First-principles data

a bilayer of SnSSe (S-Sn-Se from the bottom) on SnSSe (Se-Sn-S from the bottom) in AcB CbA stacking (sites lettered from the bottom, anions in capitals) was studied in optB86b-vdW (remark: not checked against measurements), where its interlayer shear mode of rigid layers equals 14.8 cm-1 and its interlayer breathing mode of rigid layers equals 28.7 cm-1.
a bilayer of H-MoSTe (S-Mo-Te from the bottom) on H-MoSTe (Te-Mo-S from the bottom) in AbA BaB stacking (registry given bottom first, anions in caps) was studied in optB86b-vdW (remark: not checked against measurements), where its interlayer shear mode of rigid layers equals 14.8 cm-1 and its interlayer breathing mode of rigid layers equals 31.8 cm-1.